Calculated properties

gaseous Fe(NO) (name: nitrosyliron) was studied in ωB97M-V//ωB97X-D3(BJ) (remark: a ground state's spin is unsure; spin-contaminated), where its Fe 4s share of the orbital emptied by vertical ionization equals 76 %, its N 2s share of the orbital emptied by vertical ionization equals 6 %, its share of the orbital emptied by vertical ionization that lies outside the free atoms' occupied shells equals 15 % and its root-mean-square radius of the orbital emptied by vertical ionization equals 1.6 Å.